{"compound": "LuNi2B", "space_group": "P6222, no. 180", "method": "r2SCAN, from the Fermi surface", "mean intraband plasma frequency [eV]": 1.83}